LaCl3(10-10) facet, reaction La(NMe3)* + 3 Cl* → La vacancy + LaCl3(NMe3)(g) at a top La atom (originally bonded to 8 Cl), 1.96 nm² cell by rev-vdW-DF2//r2SCAN+rVV10 (remark: not checked against measurements) -> energy required for desorption of the etch product 4.02 eV